DFT results

ordered CdTe₀.₇₅Se₀.₂₅ (space group P4̄3m)
functional: r2SCAN+rVV10, Reuss's bound at 300 K
Reuss bulk modulus at 300 K by r2SCAN with dispersion forces: 44.4 GPa